HSE06 hybrid DFT run on Cl on O's site in amorphous InGaZnO4 of low density (5.53 g/cm³), at an O site originally bonded to Zn at 2.07 Å, In at 2.09 Å, In at 2.15 Å, Zn at 2.17 Å, Fermi level at the conduction band minimum, against ½Cl2 and ½O2 (remark: a learned potential made the glass; not checked against measurements; one site in one model) finished: E_f (q = +1) = 1.71 eV, E_f (q = -1) = 2.54 eV
r2SCAN meta-GGA run on orthorhombic lithium platinum hydride (Li₂PtH₂) (space group Immm), r2SCAN-optimized geometry with lattice parameters a < b < c finished: ballistic-limit conductance per cross-sectional area, current crossing the (001) plane = 0.0615 ×10¹⁵ S/m², ballistic-limit conductance per cross-sectional area, current crossing the (100) plane = 0.360 ×10¹⁵ S/m², ballistic-limit conductance per cross-sectional area, current crossing the (010) plane = 0.268 ×10¹⁵ S/m², ballistic-limit conductance per cross-sectional area, current crossing the (110) plane = 0.369 ×10¹⁵ S/m², ballistic-limit conductance per cross-sectional area, current crossing the (101) plane = 0.345 ×10¹⁵ S/m², ballistic-limit conductance per cross-sectional area, current crossing the (011) plane = 0.255 ×10¹⁵ S/m²
scalar-relativistic Hartree-Fock run on isolated neutral I–Xe diatomic system, lowest potential curve found, separated-atom asymptote set to zero (remark: not checked against measurements) finished: interatomic potential at 1.4 Å = 86.26 eV, interatomic potential at 1.5 Å = 62.39 eV, interatomic potential at 1.6 Å = 45.30 eV, interatomic potential at 1.8 Å = 24.52 eV, interatomic potential at 2 Å = 13.64 eV, interatomic potential at 2.2 Å = 7.489 eV
scalar-relativistic r2SCAN run on isolated neutral Ne–Ca diatomic system, lowest-energy spin-unrestricted solution found finished: number of spin-up minus spin-down electrons with the atoms 1.6 Å apart = 0.00, number of spin-up minus spin-down electrons with the atoms 1.8 Å apart = 0.00, number of spin-up minus spin-down electrons with the atoms 2 Å apart = 0.00, number of spin-up minus spin-down electrons with the atoms 2.2 Å apart = 0.00, number of spin-up minus spin-down electrons with the atoms 2.4 Å apart = 0.00, number of spin-up minus spin-down electrons with the atoms 2.6 Å apart = 0.00
harmonic transition-state theory on RPBE//rev-vdW-DF2 run on dissociation of adsorbed CH₃CH₂CH₂CH₂ into adsorbed CH₃CH₂CH₂CH and H on Rh(111) finished: log10(kf/s⁻¹) at 200 °C = 10.6, log10(kf/s⁻¹) at 300 °C = 11.1, log10(kf/s⁻¹) at 400 °C = 11.4, log10 of the reverse rate constant in s⁻¹ at 300 °C, per site at unit coverages = 7.5
transition-state theory on optB88-vdW//r2SCAN+rVV10 run on amorphous HfO2 with 6.7 OH per nm², reaction Ru(tmm)(CO)3 → Ru(tmm)(CO)2* + CO (Ru(tmm)(CO)3 = tricarbonyl(trimethylenemethane)ruthenium) at a full inhibitor layer of 3-hexyne (bound by hexyne + H* → C6H11*; 2.5 per nm²), 1.19 nm² cell, gas at 10 Pa (remark: not checked against measurements; a higher saddle may lie on the way; from a constrained structure, not a true saddle; one patch of a glass that a learned potential made; the separated products may be too high; with estimated vibrations) finished: base-10 logarithm of the per-site net rate in s⁻¹ at 150 °C, assuming no competing reactions = -32.8, base-10 logarithm of the per-site net rate in s⁻¹ at 250 °C, assuming no competing reactions = -26.7, base-10 logarithm of the per-site net rate in s⁻¹ at 350 °C, assuming no competing reactions = -22.4
ωB97M-V with measured sublimation enthalpies and rev-vdW-DF2's formation energy of the solid run on the reaction Cu(acac)2(g) + 7/2 [AlH(CH3)2]2(g) → CuAl(s) + Al(acac)(CH3)2(g) + AlH2(acac)(g) + 4 Al(CH3)3(g) + 5/2 H2(g), acac: acetylacetonate (remark: this method missed its lab check) finished: reaction enthalpy ΔH at T = 298 K = -2.59 eV
ωB97M-V with measured sublimation enthalpies and rev-vdW-DF2's formation energy of the solid run on reaction Nb(N(CH3)2)5(g) + 2 SiH4(g) → NbSi2(s) + 5 CH3NCH2(g) + 13/2 H2(g) (remark: this method missed its lab check) finished: reaction enthalpy ΔH at T = 298 K = 3.10 eV
RPBE run on cubic Mo (space group Im3̄m), rhenium-vacancy complex (Re(Mo)–V(Mo)), most stable configuration on the diffusion path (remark: a rival form or path lies close; the same calculation in PBEsol missed its lab check) finished: algebraically smallest eigenvalue of Pij, the elastic dipole tensor (positive if the crystal expands) = -10.6 eV, P2, elastic dipole tensor eigenvalue with P1 ≤ P2 ≤ P3 (positive for expansion) = -10.6 eV, highest principal component of the elastic dipole tensor, P_max (positive for expansion of the host) = -9.7 eV
HSE06-D3//r2SCAN+rVV10 run on AlMe2Cl adsorbed on bare MgO(100), coverage 0.71 per nm², intact (remark: not checked against measurements) finished: ΔE_ads relative to ½ [Al(CH3)2Cl]2(g) = -1.90 eV
rev-vdW-DF2//r2SCAN+rVV10 run on BF3 adsorbed on bare rutile TiO2(110), coverage 0.87 per nm², reacted: split into BF2 (on O) and F (on Ti), 1 B-F bond opened (remark: not checked against measurements; depends on the slab's thickness; other products may be lower) finished: reactive chemisorption energy, gas-phase reference (negative = exothermic) = -1.28 eV
r2SCAN with HSE06 band edges run on α-quartz GeO2 (space group P3121), interstitial Mo (remark: a lower state may be missing; less sure for a partly filled d or f shell; the host's gap may be too narrow) finished: transition level ε(+/0) measured from the VBM = 4.03 eV, transition level ε(+/0) measured down from the CBM = 1.46 eV, transition level ε(0/-) measured from the VBM = 4.60 eV, transition level ε(0/-) measured down from the CBM = 0.89 eV, transition level ε(-/2-) measured from the VBM = 5.12 eV, transition level ε(-/2-) measured down from the CBM = 0.36 eV
r2SCAN meta-GGA run on ZrB2 (space group P6/mmm), Cu migration by the vacancy mechanism, on Zr's site, paired with a vacancy of Zr, rich limits set by the pure elements or spontaneous vacancies, ignoring other compounds (remark: this method missed its lab check; may not be converged with the cell's size; an upper bound; diffusion in real samples may be far faster) finished: Q with thermal equilibrium vacancies (Zr-rich limit) = 9.48 eV, Q with thermal equilibrium vacancies (B-rich limit) = 6.28 eV
optB88-vdW//rev-vdW-DF2 run on the reaction Al(CH3)2ClF* + RhF5* → Rh(CH3)F5* + Al(CH3)ClF* on Al/Rh-terminated RhAl(110) (remark: the same calculation in rev-vdW-DF2 missed its lab check; only an estimate, as no saddle converged; further bonds break past the saddle; the top lies below the separated reactants or products) finished: barrier height from the separately adsorbed reactants = 0.92 eV
r2SCAN+rVV10//rev-vdW-DF2 run on surface reaction O₃_ads → O₂_ads + O_ads on Ru(0001) with 9.8 × 10¹⁴ cm⁻² of preadsorbed O, supercell area of 1.02 nm² (remark: not checked against measurements; an adsorbed state may be short-lived; it may split as it lands) finished: energy change of the surface reaction, each species adsorbed on its own = -2.31 eV
r2SCAN meta-GGA run on rutile O₂Sn (space group P4₂/mnm), nitrogen–antimony defect pair (N(O)–Sb(Sn)), q = 0 (remark: such values missed their lab check, which had only other elements) finished: Sn 3d EB(defective) − EB(pristine) in the initial-state picture for an atom 2.5 Å from the defect centre = -0.22 eV, Sn 3d EB(defective) − EB(pristine) in the initial-state picture for an atom 2.8 Å from the defect centre = -0.29 eV, Sn 3d EB(defective) − EB(pristine) in the initial-state picture for an atom 4.1 Å from the defect centre = 0.21 eV
HSE06-D3(BJ)//r2SCAN+rVV10 run on Si(100)-2×1 surface with one NH₂ and one H per dimer and all NH₂ groups aligned on one side of the row, reaction N-H* + AlMe3 → N-AlMe2* + CH4 (first ligand exchange), cell area 1.18 nm² (remark: its k-points omit Γ, so the gap may be too wide) finished: lowest unoccupied energy level of the product slab with respect to vacuum, without any gaseous by-product = -2.60 eV
PBEsol (partly with r2SCAN force constants) + T-matrix and Boltzmann transport run on wurtzite OZn (space group P6₃mc), substitutional cadmium impurity at the zinc site, uncharged defects at 1E20/cm3, mean over crystal directions (remark: the same calculation in r2SCAN missed its lab check) finished: relative lowering of the 300 K lattice thermal conductivity = 29 %, increase in thermal resistivity at 300 K = 8.7 m K/kW
HSE06 on r2SCAN geometries run on amorphous 1:1:2 indium-gallium-zinc oxide, O atom (bonded to 1 In, 1 Ga and 1 Zn at 1.84 to 2.12 Å), defect-free, melt-quenched sample 3 (remark: such values missed their lab check; a learned potential made the glass) finished: NQCC C_Q for ¹⁷O = 3.82 MHz
LC-ωPBE-D3(BJ)/SMD//B3LYP-D4 run on water attack on Si(OH)₃-H with Si–H bond rupture in aqueous media, competing associative path, not the lowest found, 3 extra explicit waters, pure water (remark: this method missed its lab check) finished: activation free energy at 25 °C (largest rise from the reactants or any earlier minimum) = 107.8 kJ/mol
r2SCAN molecular dynamics run on bare Pt(111), one impact of a neutral 6.8 eV Xe atom, incident at 30° from the normal, on a line that passes 0.53 Å from Pt at the top and 0.58 Å from Pt 2.3 Å below the top, slab at 0 K, depths below the host's highest atom, negative above it (remark: one trajectory, not a mean) finished: instantaneous separation r between the projectile and its nearest neighbour at 130.2 fs = 2.49 Å, instantaneous separation r between the projectile and its nearest neighbour at 172.2 fs = 3.20 Å, instantaneous separation r between the projectile and its nearest neighbour at 208.2 fs = 3.55 Å, instantaneous separation r between the projectile and its nearest neighbour at 244.2 fs = 3.94 Å, instantaneous separation r between the projectile and its nearest neighbour at 280.2 fs = 4.35 Å
ωB97M-V/SMD//B3LYP-D4 run on the aqueous cleavage of the Si-O bond of Si(OH)3-OAl(OH)2(H2O) (a cluster model of a silicate of Al) by acid hydrolysis with H3O⁺, 3 further explicit waters, etchant at 1 mol/L, associative path (remark: this method missed its lab check; the metal has fewer neighbors than in many solids, so may react far more easily than its film; the metal may hold too few waters; forms with a further bridge, which can be much lower, were left out) finished: gas-phase electronic contribution to the activation free energy at 25 °C = 95.9 kJ/mol, solvation part of ΔG_act (continuum model, T = 25 °C) = -19.4 kJ/mol, ZPE contribution to ΔG‡ at 25 °C = -5.8 kJ/mol, thermal enthalpy contribution to the Gibbs free energy of activation at 25 °C = -4.5 kJ/mol, activation entropy term −TΔS‡ at 25 °C = 10.4 kJ/mol
r2SCAN+rVV10 run on Si₀.₅Ge₀.₅(100)-(2×1), with one F on each dimer atom, etch step (*Si)2(*SiF)GeF + HF(g) → (*Si)(*SiF)GeF2 + *SiH (HF breaking the Ge-Si back bond), Ge site with initial d(Ge–F) = 1.74 Å and d(Ge–Si) = 2.40, 2.41, 2.46 Å, 1.22 nm² supercell (remark: this method missed its lab check on barriers; one random arrangement of the alloy) finished: energy barrier from the adsorbed state = 1.81 eV, ETS − E_separated reactants = 1.23 eV, energy barrier for the back reaction = 1.27 eV
r2SCAN meta-GGA run on beta-N₄Si₃, substitutional titanium impurity at the silicon site, ground-state structure at each charge state q (remark: not checked against measurements) finished: relaxation volume (charge state -2, electron reservoir at the VBM) = 11.7 Å3, defect relaxation volume in charge state -2 at EF = E_CBM = 7.1 Å3
rev-vdW-DF2//r2SCAN+rVV10 run on OH-terminated α-quartz SiO₂(0001) (9.7 geminal silanols/nm²), etch step (*O)2Si(OH)2 + SF4(g) → (*O)2SiF(OH) + SF3(OH)(g) (SF4 replacing OH), 1.44 nm² supercell (remark: r2SCAN+rVV10 missed its lab check on barriers) finished: energy barrier from the adsorbed state = 0.92 eV, ETS − E_separated reactants = 0.68 eV, reverse activation energy from the adsorbed products = 0.84 eV, maximum energy climb along the path through desorption, from any state to a later one = 0.92 eV
ωB97X-D3(BJ) run on gaseous MoO2(NEt2), name: (diethylamido)dioxomolybdenum finished: Mo–O distance (center to ligand) = 1.689 Å, d(Mo–N) = 1.924 Å, N-Mo-O bond angle (min.) = 117 °, ∠(N–Mo–O)_max = 122 °, O–Mo–O angle = 117 °
DFT (PBEsol) run on corundum (Al₂O₃), fluorine interstitial, most stable configuration on the diffusion path (remark: a rival form or path lies close; not checked against measurements) finished: relaxation volume (charge state +1, electron reservoir at the VBM) = 11.9 Å3, defect relaxation volume in charge state +1 at EF = E_CBM = 20.1 Å3
ωB97X-D3(BJ) run on gaseous TaF5(NMe3), name: pentafluoro(trimethylamine)tantalum finished: ∠(F–Ta–N)_max = 176 °
HSE06 hybrid DFT run on hexagonal GaN, arsenic interstitial, most stable configuration on the diffusion path (remark: a rival form or path lies close; not checked against measurements) finished: lowest eigenvalue of the elastic dipole tensor in charge state +3, with the Fermi level at the VBM (positive for lattice expansion) = 23.0 eV, median eigenvalue of Pij for q = +3 and EF = Ev (positive = lattice expansion) = 27.8 eV, maximum principal elastic dipole, charge +3, EF − E_VBM = 0 (positive for expansion) = 33.0 eV
r2SCAN meta-GGA run on cubic nickel silicide (NiSi₂) (space group Fm3̄m), nickel on the silicon site (remark: not checked against measurements) finished: trace of the relaxation volume tensor = -7.5 Å3, formation energy sensitivity to equibiaxial tensile strain in the (001) plane, ∂E_form/∂ε = 47 meV/%, ∂E_form/∂ε for [100] uniaxial loading with free lateral relaxation, tensile strain positive = 14 meV/%
DLPNO-CCSD(T)/CBS//B3LYP-D4 plus ωB97M-V/SMD solvation run on the aqueous cleavage of the Si-Si bond of SiH2(SiH3)-SiH3 (a cluster model of silicon) by HCl, 3 further explicit waters, etchant at 1 mol/L, its parts already together, direct path with no adduct (remark: this method missed its lab check) finished: G_rel of the reactant complex (RC) at 25 °C, with the infinitely separated reactants set to zero = 31.6 kJ/mol, Gibbs energy of the transition state relative to the separated reactants (Si-Cl forms, Si-Si breaks and H transfer, 25 °C) = 135.2 kJ/mol, relative Gibbs energy of the post-reaction complex (25 °C, separated reactants as zero) = -29.3 kJ/mol
rev-vdW-DF2 run on MoO₂Cl* → MoOCl* + O* on the Si-terminated Mo₅Si₃(110) surface (remark: this method puts whole depositions too far uphill) finished: energy change of the surface reaction, each species adsorbed on its own = -0.35 eV